* tetragonal TaMo3 (space group P4/mmm), neutral molybdenum vacancy defect (VMo) (next to 4 Mo and 4 Ta), 32-atom cell, Ta-rich: PET-MAD-S 1.6 (machine-learned potential) defect formation enthalpy ΔH_f 2.85 eV
* Al5PSb3As (space group Cm): PBEsol directionally averaged hole effective mass (harmonic mean) 0.317 m0, isotropic shear modulus μ (Hill approximation) 33.21 GPa, E_Hill 84.53 GPa, maximum zone-centre vibrational frequency of the computational cell 410.2 1/cm, mixing enthalpy with respect to Imm2 Al5PAs4 and Imm2 Al5PSb4 10.74 meV atom⁻¹, Poisson's ratio (Hill) 0.273
* orthorhombic MgCdZnTe3 (space group Imm2), (010)-oriented surface, 6.7 Å film: HISS E_vac − E_CBM 3.27 eV
* orthorhombic FeCo5Ni12 (space group Cmmm), neutral iron on the cobalt site (FeCo) (site 2 of 3), 36-atom cell, from the pure elements: PBEsol defect formation enthalpy ΔH_f -0.22 eV
* monoclinic CdGePAs (space group Cc), substitutional selenium impurity at the phosphorus site (SeP), 1 in 8: r2SCAN substitutional energy 0.33 eV
* tetragonal Ti2SiAsTe2 (space group P-4m2), isolated sheet, 1 layer: r2SCAN+D3(BJ) work function 4.78 eV
* tetragonal Ba2Bi (space group I4/mmm): PBEsol enthalpy of formation -0.82 eV atom⁻¹
* tetragonal Ca2Zn4AlGe3 (space group P-4m2), substitutional nickel impurity at the zinc site (NiZn) (site 3 of 3), 1 in 16: HISS density of states within about 0.4 eV of the Fermi energy 0.159 states/eV per atom
* cubic MgZrRhNi (space group F-43m), neutral rhodium on the zirconium site (RhZr), 32-atom cell, from the pure elements: optB88-vdW (remark: doubtful: it includes the strain energy of another functional's geometry) defect formation enthalpy ΔH_f 1.37 eV
* rhombohedral Y2Sc2GaN5 (space group R-3m), neutral yttrium vacancy defect (VY), 30-atom cell, from the pure elements: MACE-MPA-0 (machine-learned potential) defect formation enthalpy ΔH_f 6.41 eV
* tetragonal LaSnSe (space group P4/nmm), neutral lanthanum vacancy defect (VLa), 24-atom cell: r2SCAN average outward displacement of the defect's nearest neighbors 0.066 Å, maximum host-atom displacement Δr_max 0.224 Å
* trigonal PbB2O3F2 (space group P31m), neutral copper interstitial defect (Cu_i), 24-atom cell: vdW-DF-C09 net spin magnetic moment per cell 1 μB, highest spin moment of any atom 0.337 μB